First-principles data

compound  symmetry  functional  polycrystalline shear wave velocity [km/s]  Debye temperature derived from elastic moduli [K]
SrY2Te4  P2/m  DFT (PBEsol)  1.989  200.2
B3AlP3As  Pmm2  DFT (PBEsol)  4.951  678.7
Eu-Pt compound EuPt  P6_3/mmc  HISS  1.581  176.0
Nb-Mn-Pd compound Nb2MnPd9  P4/mmm  DFT (r2SCAN)  2.817  378.4